Simulation summary

Formula	Symmetry	System	Functional	Calculated minimum direct energy gap [eV]
CaCdC2O6	R-3	on the lattice of CaMgC2O6	evGW0@r2SCAN	8.312
Ruddlesden–Popper Sr3Ti2O7	I4/mmm	+1.5% biaxial strain in the (100) plane	r2SCAN meta-GGA	2.636
Li6TaBiO8	Fmm2	-	r2SCAN meta-GGA	2.622
Sr12Si3GeO4	Pm	-	rSCAN	0.561